Computed values

Calculations on the W(110) surface carrying 3.5 adsorbed sulfur atoms per nm², with no termination before adsorption (0.85 nm² cell) with r2SCAN+rVV10 (remark: from a provisional projection) yield a mean ICOHP of the intact back bonds to W before the modification (surface W bonded to 1 S of the added atoms) of -2.60 eV and a mean ICOHP of the intact back bonds to W after the modification (surface W bonded to 1 S of the added atoms) of -2.46 eV.